{"compound": "an O vacancy near the interface of GeO2 on Ge(001)", "system": "0.9 Å into the amorphous GeO2 from interface 2, at a site bonded to 2 Ge", "method": "DFT-HSE06", "remark": "one site in one model; one charge is only metastable; this method missed its lab check", "E − Ev of Ge for the vertical +2 → +1 transition [eV]": 0.48, "E_rel (q: +2 → +1, after the vertical transition) [eV]": 0.59, "mass-weighted displacement ΔQ between charge states +2 and +1 [amu^½ Å]": 9.6}